Relaxed structures from a DFT study of a Ga vacancy near the interface of pseudomorphic Al0.25Ga0.75N on GaN(0001)

They can include metastable forms and reference structures, such as a clean host or a free molecule. Learned potentials proposed many of the starting structures, and made any amorphous part.

A periodic cell (Al20Ga139N160, charge +4, net moment 1 μB), relaxed in r2SCAN:
319
Lattice="12.7344 0 0 0 11.0283 0 0 0 25.7721" pbc="T T T"
N 0.002 1.841 0.717
N 3.188 1.84 0.673
N 6.37 1.843 0.717
N 9.552 1.84 0.672
N 1.594 4.595 0.717
N 4.781 4.595 0.718
N 7.959 4.595 0.718
N 11.145 4.595 0.717
N 0.002 7.353 0.673
N 3.188 7.355 0.717
N 6.37 7.352 0.672
N 9.552 7.355 0.717
N 1.596 10.11 0.719
N 4.777 10.112 0.717
N 7.963 10.112 0.717
N 11.143 10.11 0.718
Ga 1.601 0.924 1.341
Ga 4.775 0.925 1.343
Ga 7.968 0.925 1.343
Ga 11.141 0.924 1.341
Ga 3.188 3.672 1.343
Ga 9.554 3.671 1.344
Ga 1.59 6.437 1.341
Ga 4.785 6.437 1.343
Ga 7.958 6.437 1.343
Ga 11.152 6.437 1.341
Ga 0.003 9.185 1.342
Ga 6.371 9.186 1.339
Ga 0.004 3.677 1.353
Ga 6.372 3.677 1.357
Ga 3.188 9.192 1.351
Ga 9.555 9.192 1.352
N 1.587 0.925 3.298
N 4.77 0.926 3.301
N 7.955 0.925 3.301
N 11.135 0.925 3.298
N 3.178 3.679 3.301
N 6.361 3.68 3.311
N 9.544 3.678 3.301
N 12.727 3.68 3.304
N 1.583 6.438 3.297
N 4.771 6.437 3.3
N 7.952 6.437 3.301
N 11.139 6.437 3.296
N 3.178 9.195 3.303
N 6.362 9.193 3.295
N 9.546 9.194 3.304
N 12.728 9.192 3.298
Ga 3.174 1.842 3.934
Ga 6.36 1.841 3.938
Ga 9.544 1.842 3.937
Ga 12.724 1.842 3.935
Ga 1.581 4.601 3.933
Ga 4.766 4.599 3.936
Ga 7.952 4.599 3.937
Ga 11.134 4.6 3.933
Ga 3.172 7.356 3.929
Ga 6.359 7.358 3.932
Ga 9.545 7.356 3.932
Ga 12.724 7.356 3.937
Ga 1.581 10.114 3.931
Ga 4.768 10.113 3.929
Ga 7.951 10.114 3.931
Ga 11.136 10.115 3.934
N 3.169 1.843 5.892
N 6.358 1.844 5.906
N 9.541 1.844 5.895
N 12.72 1.846 5.895
N 1.574 4.601 5.892
N 4.763 4.599 5.902
N 7.946 4.6 5.903
N 11.129 4.601 5.891
N 3.167 7.358 5.887
N 6.355 7.361 5.888
N 9.543 7.358 5.889
N 12.719 7.357 5.893
N 1.577 10.116 5.888
N 4.763 10.114 5.887
N 7.949 10.115 5.889
N 11.132 10.118 5.891
Ga 1.575 0.923 6.518
Ga 4.758 0.92 6.511
Ga 7.957 0.92 6.518
Ga 11.132 0.924 6.526
Ga 3.161 3.68 6.511
Ga 6.356 3.683 6.522
Ga 9.545 3.68 6.517
Ga 12.717 3.683 6.527
Ga 1.577 6.439 6.519
Ga 4.761 6.448 6.507
Ga 7.95 6.448 6.509
Ga 11.132 6.435 6.526
Ga 3.169 9.197 6.514
Ga 6.357 9.199 6.514
Ga 9.544 9.196 6.518
Ga 12.722 9.195 6.519
N 1.57 0.927 8.478
N 4.752 0.921 8.479
N 7.955 0.921 8.49
N 11.121 0.931 8.492
N 3.148 3.681 8.479
N 6.348 3.686 8.53
N 9.536 3.68 8.486
N 12.703 3.685 8.496
N 1.57 6.439 8.48
N 11.124 6.429 8.489
N 4.753 6.452 8.472
N 7.944 6.455 8.47
N 3.163 9.2 8.477
N 6.352 9.202 8.474
N 9.539 9.198 8.479
N 12.715 9.196 8.479
Ga 3.156 1.841 9.097
Ga 6.352 1.807 9.058
Ga 12.716 1.844 9.111
Ga 9.54 1.851 9.122
Ga 1.556 4.607 9.107
Ga 4.717 4.625 9.05
Ga 7.974 4.634 9.063
Ga 11.115 4.601 9.133
Ga 3.154 7.365 9.098
Ga 6.351 7.367 9.096
Ga 9.541 7.364 9.109
Ga 12.712 7.36 9.107
Ga 1.568 10.117 9.102
Ga 4.757 10.107 9.099
Ga 7.948 10.103 9.105
Ga 11.129 10.117 9.108
N 6.339 7.364 11.047
N 3.163 1.846 11.064
N 6.353 1.829 11.088
N 12.716 1.846 11.075
N 9.526 1.868 11.111
N 1.554 4.603 11.077
N 4.726 4.615 11.077
N 7.938 4.633 11.077
N 11.073 4.587 11.129
N 3.155 7.358 11.064
N 9.537 7.356 11.06
N 12.708 7.355 11.069
N 1.568 10.121 11.065
N 4.76 10.12 11.066
N 7.942 10.11 11.072
N 11.129 10.125 11.07
Ga 6.342 3.695 11.281
Ga 1.568 0.923 11.699
Ga 4.738 0.918 11.677
Ga 7.96 0.903 11.688
Ga 11.133 0.926 11.7
Ga 3.133 3.673 11.676
Ga 9.467 3.694 11.744
Ga 12.692 3.678 11.697
Ga 1.562 6.445 11.695
Ga 11.117 6.445 11.709
Ga 4.756 6.472 11.671
Ga 7.936 6.48 11.749
Ga 3.157 9.202 11.67
Ga 6.348 9.192 11.696
Ga 9.546 9.189 11.687
Ga 12.716 9.195 11.696
N 4.786 6.483 13.645
N 7.916 6.603 13.625
N 3.158 9.21 13.626
N 9.579 9.203 13.64
N 8.002 0.901 13.663
N 1.618 0.953 13.666
N 4.732 0.958 13.651
N 11.115 0.952 13.666
N 3.156 3.645 13.652
N 12.67 3.676 13.655
N 11.16 6.449 13.679
N 1.545 6.454 13.666
N 0 9.159 13.662
N 6.332 9.178 13.667
N 9.371 3.667 13.881
Al 6.385 7.354 14.247
Al 9.562 1.731 14.326
Al 3.166 1.842 14.282
Ga 12.733 1.84 14.299
Ga 1.514 4.611 14.286
Ga 9.521 7.337 14.252
Ga 3.131 7.401 14.282
Al 12.721 7.365 14.274
Ga 7.974 10.023 14.278
Ga 1.572 10.125 14.286
Ga 4.739 10.077 14.281
Ga 11.158 10.106 14.283
Ga 6.379 1.494 14.373
Ga 11.139 4.646 14.35
Ga 4.47 4.788 14.357
N 8.134 3.946 14.505
N 8.083 4.131 15.768
N 3.195 1.835 16.164
N 6.37 1.811 16.225
N 9.597 1.761 16.189
N 0.022 1.872 16.248
N 1.592 4.574 16.233
N 4.838 4.574 16.189
N 0.016 7.345 16.166
N 3.198 7.38 16.232
N 6.363 7.353 16.153
N 9.591 7.395 16.229
N 1.635 10.088 16.237
N 4.737 10.086 16.232
N 8.002 10.068 16.236
N 11.148 10.08 16.237
N 11.234 4.585 16.272
Al 6.35 3.61 16.748
Ga 1.607 0.909 16.864
Ga 4.734 0.895 16.882
Ga 8.008 0.878 16.89
Ga 11.2 0.882 16.881
Ga 3.178 3.642 16.87
Ga 9.71 3.58 16.852
Al 0.051 3.664 16.871
Ga 1.596 6.435 16.862
Ga 11.184 6.445 16.882
Ga 4.79 6.458 16.873
Ga 7.974 6.747 16.914
Ga 0.026 9.171 16.863
Al 3.18 9.183 16.857
Ga 6.354 9.22 16.861
Al 9.597 9.214 16.851
N 6.415 3.682 18.623
N 0.028 3.67 18.746
N 3.2 9.185 18.736
N 9.567 9.186 18.732
N 1.646 0.934 18.807
N 4.761 0.937 18.807
N 8.009 0.928 18.809
N 11.135 0.93 18.816
N 3.214 3.635 18.797
N 9.569 3.632 18.766
N 1.577 6.447 18.804
N 4.823 6.445 18.797
N 7.942 6.448 18.778
N 11.195 6.45 18.815
N 0.018 9.147 18.808
N 6.38 9.147 18.799
Ga 0.025 1.839 19.437
Al 3.198 1.833 19.427
Ga 6.388 1.847 19.404
Al 9.574 1.825 19.421
Ga 1.609 4.593 19.433
Ga 4.814 4.584 19.4
Ga 7.977 4.577 19.394
Ga 11.179 4.59 19.426
Al 0.024 7.352 19.429
Ga 3.192 7.357 19.429
Al 6.364 7.354 19.429
Ga 9.593 7.365 19.441
Ga 1.613 10.102 19.43
Ga 4.779 10.1 19.434
Ga 7.981 10.093 19.434
Ga 11.16 10.098 19.435
N 3.198 1.837 21.302
N 9.565 1.839 21.294
N 6.382 1.883 21.347
N 4.833 4.57 21.344
N 7.94 4.574 21.334
N 0.015 7.349 21.306
N 6.383 7.349 21.296
N 0.016 1.872 21.377
N 1.578 4.574 21.373
N 11.188 4.572 21.366
N 3.2 7.386 21.37
N 9.561 7.387 21.372
N 1.639 10.088 21.374
N 4.757 10.089 21.373
N 8.004 10.088 21.372
N 11.121 10.086 21.376
Ga 1.613 0.92 21.989
Ga 4.784 0.925 21.98
Ga 7.978 0.925 21.977
Ga 11.149 0.921 21.986
Al 0.016 3.673 21.985
Ga 3.203 3.666 21.98
Al 6.384 3.676 21.975
Ga 9.564 3.667 21.98
Ga 1.6 6.435 21.989
Ga 4.795 6.43 21.98
Ga 7.964 6.431 21.982
Ga 11.166 6.433 21.987
Ga 0.014 9.18 21.989
Al 3.196 9.188 21.987
Ga 6.379 9.181 21.988
Al 9.563 9.19 21.989
N 1.635 0.939 23.937
N 4.752 0.941 23.929
N 7.999 0.94 23.927
N 11.114 0.94 23.934
N 3.195 3.638 23.929
N 9.556 3.637 23.927
N 0.008 3.677 23.871
N 6.378 3.677 23.861
N 4.819 6.45 23.928
N 7.931 6.449 23.928
N 1.566 6.453 23.936
N 11.183 6.452 23.933
N 6.374 9.149 23.934
N 0.007 9.151 23.937
N 3.192 9.19 23.873
N 9.557 9.189 23.874
Ga 0.007 1.843 24.538
Al 3.192 1.839 24.546
Ga 6.375 1.844 24.537
Al 9.556 1.839 24.545
Ga 1.597 4.593 24.538
Ga 4.789 4.592 24.538
Ga 7.962 4.592 24.54
Ga 11.153 4.592 24.538
Al 0.007 7.352 24.548
Ga 3.192 7.356 24.538
Al 6.374 7.35 24.545
Ga 9.556 7.355 24.538
Ga 1.603 10.107 24.54
Ga 4.779 10.109 24.537
Ga 7.969 10.108 24.538
Ga 11.146 10.108 24.539

A periodic cell (Al20Ga139N160, charge +3), relaxed in r2SCAN:
319
Lattice="12.7344 0 0 0 11.0283 0 0 0 25.7721" pbc="T T T"
N 0.001 1.846 0.719
N 3.186 1.846 0.674
N 6.368 1.848 0.721
N 9.55 1.845 0.674
N 1.592 4.6 0.72
N 4.779 4.601 0.719
N 7.957 4.601 0.721
N 11.144 4.6 0.718
N 0 7.358 0.674
N 3.186 7.36 0.72
N 6.368 7.358 0.674
N 9.55 7.36 0.719
N 1.594 10.115 0.721
N 4.775 10.116 0.72
N 7.961 10.116 0.718
N 11.141 10.114 0.719
Ga 1.598 0.928 1.343
Ga 4.771 0.929 1.345
Ga 7.964 0.928 1.346
Ga 11.137 0.927 1.343
Ga 3.185 3.676 1.345
Ga 9.551 3.676 1.345
Ga 1.587 6.442 1.343
Ga 4.781 6.442 1.346
Ga 7.954 6.442 1.346
Ga 11.148 6.442 1.343
Ga 0 9.19 1.344
Ga 6.368 9.19 1.343
Ga 0 3.682 1.354
Ga 6.368 3.683 1.359
Ga 3.184 9.196 1.355
Ga 9.551 9.196 1.355
N 1.593 0.92 3.299
N 4.774 0.92 3.305
N 7.958 0.919 3.305
N 11.139 0.918 3.299
N 3.184 3.675 3.304
N 6.366 3.676 3.315
N 9.549 3.675 3.303
N 12.733 3.676 3.305
N 1.588 6.435 3.3
N 4.776 6.433 3.305
N 7.956 6.433 3.304
N 11.143 6.435 3.299
N 3.183 9.19 3.308
N 6.366 9.187 3.301
N 9.549 9.189 3.307
N 12.732 9.188 3.3
Ga 3.181 1.837 3.93
Ga 6.366 1.836 3.933
Ga 9.552 1.836 3.93
Ga 12.732 1.836 3.927
Ga 1.59 4.596 3.927
Ga 4.774 4.596 3.935
Ga 7.959 4.595 3.934
Ga 11.142 4.597 3.928
Ga 3.18 7.351 3.929
Ga 6.366 7.352 3.933
Ga 9.551 7.351 3.929
Ga 12.732 7.352 3.934
Ga 1.588 10.109 3.928
Ga 4.775 10.107 3.929
Ga 7.958 10.106 3.931
Ga 11.141 10.108 3.93
N 3.179 1.831 5.893
N 6.365 1.832 5.906
N 9.551 1.829 5.891
N 12.731 1.831 5.888
N 1.588 4.59 5.89
N 4.774 4.59 5.909
N 7.956 4.589 5.905
N 11.142 4.592 5.89
N 3.179 7.346 5.894
N 6.365 7.346 5.897
N 9.548 7.344 5.892
N 12.729 7.345 5.895
N 1.587 10.103 5.89
N 4.774 10.099 5.894
N 7.957 10.097 5.896
N 11.138 10.1 5.893
Ga 1.583 0.911 6.512
Ga 4.766 0.907 6.505
Ga 7.965 0.905 6.505
Ga 11.143 0.908 6.513
Ga 3.172 3.668 6.506
Ga 6.366 3.669 6.516
Ga 9.558 3.665 6.505
Ga 12.73 3.668 6.512
Ga 1.585 6.427 6.514
Ga 4.771 6.436 6.512
Ga 7.959 6.432 6.511
Ga 11.137 6.427 6.521
Ga 3.176 9.185 6.512
Ga 6.365 9.182 6.52
Ga 9.551 9.178 6.521
Ga 12.73 9.183 6.516
N 1.585 0.909 8.477
N 4.763 0.898 8.479
N 7.964 0.894 8.476
N 11.141 0.9 8.476
N 3.171 3.663 8.479
N 6.366 3.663 8.532
N 9.56 3.657 8.47
N 12.73 3.662 8.478
N 1.582 6.423 8.48
N 4.771 6.436 8.491
N 7.955 6.426 8.486
N 11.13 6.423 8.489
N 3.174 9.182 8.482
N 6.364 9.17 8.494
N 9.548 9.165 8.496
N 12.728 9.178 8.48
Ga 6.367 1.782 9.046
Ga 3.17 1.823 9.092
Ga 9.559 1.821 9.097
Ga 12.726 1.824 9.102
Ga 1.575 4.587 9.098
Ga 4.739 4.603 9.052
Ga 8.002 4.596 9.06
Ga 11.145 4.584 9.108
Ga 3.164 7.348 9.097
Ga 6.372 7.337 9.116
Ga 9.544 7.332 9.128
Ga 12.723 7.343 9.103
Ga 1.578 10.102 9.099
Ga 4.767 10.086 9.097
Ga 7.961 10.085 9.103
Ga 11.14 10.095 9.108
N 9.55 1.812 11.048
N 3.179 1.826 11.064
N 6.366 1.795 11.078
N 12.725 1.82 11.069
N 1.59 4.586 11.067
N 4.76 4.595 11.087
N 7.984 4.565 11.074
N 11.138 4.584 11.06
N 3.171 7.342 11.069
N 6.378 7.319 11.112
N 9.509 7.299 11.128
N 12.719 7.338 11.068
N 1.578 10.102 11.067
N 4.776 10.091 11.072
N 7.954 10.085 11.075
N 11.13 10.081 11.076
Ga 6.373 3.655 11.273
Ga 1.577 0.908 11.695
Ga 4.752 0.897 11.671
Ga 7.989 0.892 11.672
Ga 11.136 0.896 11.701
Ga 3.16 3.656 11.674
Ga 12.722 3.661 11.683
Ga 1.572 6.424 11.688
Ga 4.757 6.446 11.684
Ga 7.936 6.354 11.742
Ga 11.139 6.406 11.706
Ga 3.165 9.186 11.671
Ga 6.368 9.177 11.692
Ga 9.546 9.156 11.692
Ga 12.726 9.173 11.699
Ga 9.579 3.634 11.76
N 4.745 0.946 13.65
N 8.015 0.905 13.649
N 3.197 3.641 13.649
N 9.644 3.566 13.634
N 0.016 3.666 13.636
N 3.167 9.211 13.63
N 1.629 0.944 13.663
N 11.116 0.886 13.669
N 1.551 6.448 13.662
N 11.166 6.431 13.678
N 4.775 6.49 13.662
N 0.001 9.139 13.667
N 9.537 9.125 13.653
N 6.367 9.154 13.667
N 7.857 6.287 13.883
Al 9.58 1.861 14.241
Ga 11.104 4.556 14.244
Al 3.171 1.841 14.277
Ga 12.722 1.831 14.267
Ga 1.54 4.604 14.28
Ga 9.599 7.316 14.346
Al 12.723 7.346 14.273
Ga 3.112 7.407 14.289
Al 6.281 7.408 14.324
Ga 1.567 10.126 14.282
Ga 4.745 10.082 14.284
Ga 7.989 10.056 14.295
Ga 11.147 10.082 14.279
Ga 6.396 1.504 14.355
Ga 4.491 4.783 14.373
N 7.488 5.066 14.508
N 7.616 4.939 15.775
N 9.555 1.84 16.153
N 0.001 1.894 16.232
N 3.179 1.866 16.16
N 6.379 1.913 16.192
N 1.57 4.605 16.231
N 4.758 4.622 16.226
N 11.201 4.609 16.227
N 0.001 7.364 16.166
N 3.172 7.422 16.236
N 6.32 7.441 16.188
N 1.617 10.112 16.235
N 4.733 10.139 16.231
N 7.991 10.123 16.244
N 11.119 10.099 16.236
N 9.582 7.435 16.27
Al 0.039 3.691 16.845
Al 6.303 3.706 16.752
Ga 1.59 0.934 16.855
Ga 7.994 0.941 16.876
Ga 11.179 0.901 16.854
Ga 4.731 0.951 16.87
Ga 9.829 3.538 16.912
Ga 3.144 3.673 16.88
Ga 1.58 6.462 16.865
Ga 4.756 6.508 16.892
Ga 11.17 6.461 16.88
Ga 7.951 6.621 16.852
Ga 0.007 9.192 16.859
Al 3.17 9.225 16.857
Al 9.568 9.237 16.87
Ga 6.349 9.262 16.881
N 6.395 3.721 18.626
N 0.006 3.698 18.728
N 3.189 9.218 18.735
N 9.55 9.219 18.744
N 1.63 0.961 18.799
N 4.752 0.974 18.796
N 7.992 0.966 18.799
N 11.113 0.96 18.797
N 3.192 3.661 18.805
N 9.554 3.662 18.776
N 1.563 6.474 18.806
N 4.807 6.48 18.81
N 7.925 6.476 18.765
N 11.181 6.475 18.814
N 0.003 9.173 18.805
N 6.367 9.186 18.811
Al 9.555 1.842 19.43
Ga 0.008 1.865 19.427
Al 3.183 1.86 19.427
Ga 6.375 1.886 19.404
Ga 1.59 4.618 19.434
Ga 4.792 4.617 19.408
Ga 7.952 4.625 19.397
Ga 11.176 4.628 19.44
Al 0.008 7.379 19.43
Ga 3.177 7.39 19.437
Al 6.364 7.384 19.422
Ga 9.561 7.388 19.427
Ga 1.599 10.13 19.428
Ga 4.767 10.134 19.436
Ga 7.966 10.129 19.439
Ga 11.145 10.125 19.434
N 3.188 1.857 21.299
N 6.372 1.907 21.345
N 9.555 1.86 21.296
N 4.821 4.592 21.347
N 7.93 4.595 21.335
N 0.004 7.37 21.305
N 6.374 7.372 21.293
N 0.004 1.894 21.368
N 1.564 4.594 21.372
N 11.178 4.592 21.37
N 3.188 7.41 21.374
N 9.55 7.408 21.365
N 1.628 10.109 21.371
N 4.746 10.114 21.373
N 7.993 10.114 21.374
N 11.113 10.109 21.373
Ga 1.603 0.94 21.991
Ga 4.774 0.947 21.986
Ga 7.966 0.947 21.987
Ga 11.141 0.941 21.991
Al 0.006 3.691 21.991
Ga 3.191 3.686 21.985
Al 6.373 3.697 21.98
Ga 9.552 3.687 21.986
Ga 1.588 6.456 21.994
Ga 4.787 6.455 21.983
Ga 7.955 6.455 21.985
Ga 11.153 6.458 21.991
Ga 0.004 9.201 21.993
Al 3.186 9.211 21.991
Ga 6.369 9.202 21.991
Al 9.553 9.21 21.989
N 1.629 0.953 23.935
N 4.747 0.955 23.93
N 7.993 0.955 23.929
N 11.108 0.953 23.934
N 0.002 3.689 23.872
N 3.189 3.65 23.929
N 6.372 3.691 23.863
N 9.55 3.65 23.928
N 1.56 6.466 23.936
N 4.813 6.464 23.928
N 7.926 6.463 23.928
N 11.178 6.466 23.933
N 0.002 9.163 23.936
N 3.186 9.204 23.873
N 6.369 9.162 23.934
N 9.551 9.202 23.871
Ga 0.002 1.855 24.546
Ga 6.37 1.858 24.546
Ga 1.592 4.605 24.545
Ga 4.784 4.605 24.544
Ga 7.956 4.605 24.547
Ga 11.148 4.605 24.544
Ga 3.187 7.369 24.545
Ga 9.551 7.369 24.545
Ga 1.598 10.119 24.547
Ga 4.774 10.121 24.545
Ga 7.964 10.12 24.544
Ga 11.14 10.119 24.545
Al 3.187 1.851 24.551
Al 9.552 1.851 24.552
Al 0.002 7.364 24.553
Al 6.369 7.363 24.551

A periodic cell (Al20Ga139N160, charge +2, net moment 1 μB), relaxed in r2SCAN:
319
Lattice="12.7344 0 0 0 11.0283 0 0 0 25.7721" pbc="T T T"
N 3.184 1.845 0.671
N 6.367 1.847 0.717
N 9.549 1.845 0.669
N 12.733 1.846 0.712
N 1.59 4.6 0.715
N 4.778 4.6 0.718
N 7.956 4.6 0.717
N 11.142 4.6 0.713
N 3.184 7.36 0.718
N 6.367 7.358 0.672
N 9.549 7.36 0.714
N 12.733 7.358 0.669
N 1.593 10.114 0.717
N 4.774 10.116 0.718
N 7.96 10.117 0.714
N 11.14 10.115 0.713
Ga 1.596 0.928 1.337
Ga 4.77 0.928 1.342
Ga 7.964 0.928 1.341
Ga 11.137 0.927 1.337
Ga 3.183 3.676 1.341
Ga 9.55 3.676 1.34
Ga 12.733 3.681 1.348
Ga 1.585 6.442 1.338
Ga 4.78 6.441 1.342
Ga 7.954 6.441 1.341
Ga 11.147 6.442 1.338
Ga 6.367 9.19 1.339
Ga 9.55 9.196 1.349
Ga 12.732 9.19 1.338
Ga 6.367 3.682 1.355
Ga 3.183 9.196 1.352
N 1.595 0.918 3.295
N 4.776 0.917 3.302
N 7.961 0.916 3.302
N 11.142 0.916 3.295
N 0.001 3.673 3.302
N 3.187 3.672 3.301
N 6.368 3.673 3.312
N 9.551 3.672 3.3
N 1.59 6.432 3.297
N 4.778 6.431 3.303
N 7.958 6.43 3.301
N 11.145 6.432 3.295
N 0 9.185 3.297
N 3.185 9.188 3.307
N 6.369 9.184 3.298
N 9.551 9.187 3.303
Ga 0.001 1.833 3.925
Ga 3.183 1.834 3.929
Ga 6.369 1.833 3.933
Ga 9.554 1.833 3.929
Ga 1.592 4.593 3.926
Ga 4.777 4.593 3.934
Ga 7.962 4.592 3.932
Ga 11.145 4.594 3.927
Ga 0 7.349 3.932
Ga 3.183 7.348 3.929
Ga 6.369 7.349 3.933
Ga 9.553 7.348 3.928
Ga 1.591 10.106 3.927
Ga 4.778 10.104 3.929
Ga 7.961 10.102 3.93
Ga 11.144 10.105 3.928
N 0.002 1.826 5.886
N 3.185 1.826 5.891
N 6.371 1.827 5.904
N 9.556 1.824 5.889
N 1.595 4.585 5.888
N 4.781 4.585 5.907
N 7.963 4.583 5.902
N 11.148 4.587 5.888
N 0 7.34 5.893
N 3.186 7.341 5.893
N 6.371 7.341 5.896
N 9.553 7.339 5.89
N 1.593 10.098 5.889
N 4.781 10.094 5.894
N 7.963 10.091 5.895
N 11.143 10.094 5.89
Ga 1.59 0.906 6.515
Ga 4.772 0.901 6.509
Ga 7.97 0.899 6.508
Ga 11.149 0.902 6.515
Ga 0.003 3.663 6.514
Ga 3.18 3.663 6.509
Ga 6.373 3.664 6.52
Ga 9.563 3.66 6.508
Ga 1.591 6.422 6.516
Ga 4.779 6.431 6.517
Ga 7.965 6.426 6.515
Ga 11.143 6.422 6.524
Ga 0.001 9.178 6.518
Ga 3.182 9.18 6.516
Ga 6.371 9.175 6.525
Ga 9.557 9.171 6.525
N 1.595 0.903 8.478
N 4.772 0.89 8.48
N 7.972 0.885 8.475
N 11.15 0.892 8.474
N 9.569 3.65 8.47
N 0.007 3.655 8.476
N 3.182 3.657 8.479
N 6.377 3.656 8.529
N 1.593 6.416 8.48
N 4.782 6.429 8.493
N 7.965 6.417 8.485
N 11.138 6.417 8.489
N 0.003 9.172 8.48
N 3.183 9.175 8.483
N 6.372 9.16 8.496
N 9.556 9.155 8.497
Ga 0.001 1.817 9.107
Ga 3.18 1.817 9.1
Ga 6.375 1.775 9.053
Ga 9.567 1.812 9.101
Ga 1.588 4.58 9.105
Ga 4.751 4.596 9.062
Ga 8.012 4.589 9.072
Ga 11.157 4.577 9.111
Ga 3.175 7.34 9.105
Ga 6.385 7.326 9.132
Ga 9.551 7.322 9.14
Ga 12.733 7.336 9.108
Ga 1.587 10.095 9.106
Ga 4.778 10.078 9.107
Ga 7.969 10.076 9.112
Ga 11.147 10.086 9.114
N 9.559 1.799 11.045
N 0.001 1.812 11.069
N 3.193 1.82 11.068
N 6.375 1.787 11.077
N 1.609 4.578 11.069
N 4.777 4.587 11.088
N 7.999 4.554 11.081
N 11.155 4.577 11.056
N 3.185 7.334 11.072
N 6.397 7.303 11.121
N 9.516 7.286 11.132
N 12.733 7.331 11.068
N 1.589 10.095 11.069
N 4.788 10.081 11.077
N 7.963 10.073 11.078
N 11.139 10.07 11.076
Ga 6.389 3.647 11.29
Ga 1.588 0.903 11.703
Ga 4.764 0.887 11.684
Ga 7.998 0.881 11.68
Ga 11.146 0.886 11.709
Ga 0.003 3.654 11.691
Ga 3.179 3.651 11.692
Ga 1.585 6.417 11.699
Ga 4.772 6.439 11.7
Ga 11.151 6.399 11.715
Ga 9.554 9.142 11.706
Ga 0.001 9.166 11.707
Ga 3.176 9.178 11.683
Ga 6.38 9.161 11.711
Ga 9.6 3.621 11.767
Ga 7.951 6.333 11.794
N 8.019 0.896 13.648
N 9.7 3.539 13.626
N 0.05 3.659 13.634
N 3.176 9.204 13.637
N 1.643 0.941 13.665
N 4.76 0.937 13.657
N 11.128 0.868 13.668
N 3.24 3.641 13.661
N 1.565 6.443 13.667
N 11.185 6.429 13.674
N 4.785 6.487 13.667
N 0.012 9.134 13.669
N 6.376 9.13 13.679
N 9.541 9.103 13.66
N 7.864 6.26 13.923
Al 9.592 1.846 14.247
Al 3.188 1.839 14.284
Ga 12.729 1.827 14.271
Ga 1.572 4.598 14.292
Ga 11.135 4.556 14.25
Al 12.732 7.342 14.278
Ga 3.13 7.395 14.298
Al 6.317 7.365 14.342
Ga 7.994 10.042 14.301
Ga 1.577 10.121 14.288
Ga 4.761 10.068 14.295
Ga 11.148 10.067 14.291
Ga 6.409 1.511 14.372
Ga 4.574 4.768 14.387
Ga 9.586 7.273 14.353
N 7.491 4.988 14.562
N 7.814 4.796 15.956
N 9.541 1.863 16.145
N 3.178 1.866 16.165
N 6.373 1.924 16.205
N 12.731 1.895 16.228
N 1.56 4.6 16.239
N 4.77 4.622 16.248
N 11.182 4.613 16.217
N 0 7.373 16.169
N 3.172 7.42 16.244
N 6.327 7.423 16.205
N 1.617 10.115 16.239
N 4.736 10.136 16.24
N 7.986 10.122 16.247
N 11.11 10.113 16.244
N 9.566 7.429 16.277
Ga 9.561 3.713 16.72
Ga 11.141 0.948 16.843
Al 6.347 3.739 16.774
Al 12.726 3.694 16.838
Ga 1.581 0.941 16.853
Ga 4.737 0.956 16.871
Ga 7.998 0.95 16.866
Ga 3.146 3.678 16.88
Ga 1.574 6.46 16.864
Ga 4.761 6.503 16.899
Ga 11.161 6.457 16.865
Ga 7.942 6.562 16.864
Al 3.169 9.225 16.859
Ga 6.353 9.246 16.883
Al 9.562 9.23 16.866
Ga 12.731 9.203 16.859
N 6.377 3.721 18.657
N 9.514 3.687 18.702
N 12.727 3.702 18.724
N 3.182 9.221 18.74
N 9.543 9.225 18.744
N 1.622 0.965 18.8
N 4.742 0.976 18.801
N 7.982 0.971 18.794
N 11.102 0.971 18.791
N 3.18 3.665 18.81
N 1.555 6.479 18.808
N 4.799 6.484 18.822
N 7.916 6.487 18.791
N 11.173 6.481 18.807
N 6.361 9.191 18.818
N 12.729 9.18 18.807
Al 3.174 1.864 19.423
Ga 6.367 1.89 19.402
Al 9.544 1.884 19.381
Ga 12.728 1.873 19.413
Ga 1.572 4.62 19.424
Ga 4.783 4.618 19.411
Ga 7.949 4.627 19.399
Ga 11.131 4.616 19.388
Ga 3.169 7.391 19.434
Al 6.36 7.388 19.426
Ga 9.553 7.391 19.42
Al 12.73 7.38 19.422
Ga 1.59 10.134 19.423
Ga 4.762 10.138 19.433
Ga 7.962 10.139 19.431
Ga 11.134 10.14 19.42
N 3.18 1.86 21.3
N 6.364 1.909 21.349
N 9.546 1.874 21.268
N 7.92 4.6 21.345
N 11.164 4.594 21.343
N 6.365 7.378 21.302
N 12.73 7.375 21.302
N 12.731 1.898 21.362
N 1.554 4.598 21.369
N 4.81 4.597 21.356
N 3.179 7.414 21.377
N 9.545 7.413 21.365
N 1.621 10.113 21.371
N 4.738 10.117 21.375
N 7.988 10.12 21.372
N 11.105 10.116 21.367
Ga 1.593 0.945 21.982
Ga 4.768 0.951 21.981
Ga 7.965 0.956 21.97
Ga 11.128 0.951 21.97
Ga 3.18 3.69 21.979
Al 6.365 3.701 21.977
Ga 9.545 3.693 21.973
Al 12.725 3.697 21.972
Ga 1.579 6.459 21.986
Ga 4.779 6.458 21.981
Ga 7.949 6.459 21.979
Ga 11.144 6.455 21.973
Al 3.179 9.214 21.987
Ga 6.364 9.209 21.986
Al 9.548 9.214 21.98
Ga 12.729 9.206 21.982
N 1.624 0.955 23.931
N 4.741 0.957 23.93
N 7.991 0.958 23.922
N 11.102 0.957 23.923
N 3.183 3.652 23.929
N 6.366 3.693 23.864
N 9.546 3.652 23.923
N 12.729 3.692 23.861
N 1.555 6.468 23.934
N 4.808 6.467 23.93
N 7.922 6.466 23.928
N 11.174 6.466 23.924
N 3.182 9.206 23.873
N 6.365 9.165 23.934
N 9.548 9.205 23.867
N 12.731 9.165 23.931
Al 3.182 1.853 24.546
Ga 6.367 1.859 24.538
Al 9.548 1.854 24.543
Ga 12.73 1.858 24.533
Ga 1.584 4.606 24.536
Ga 4.778 4.607 24.539
Ga 7.953 4.607 24.538
Ga 11.143 4.607 24.535
Ga 3.182 7.371 24.54
Al 6.365 7.365 24.547
Ga 9.549 7.37 24.535
Al 12.731 7.366 24.544
Ga 1.592 10.122 24.539
Ga 4.77 10.123 24.54
Ga 7.962 10.124 24.535
Ga 11.136 10.123 24.534
